compound, symmetry, case, functional, 3D migration barrier [eV]
SiC, F-43m, "Ga migration by the interstitial mechanism, 3C, charge +3", HSE06, 2.81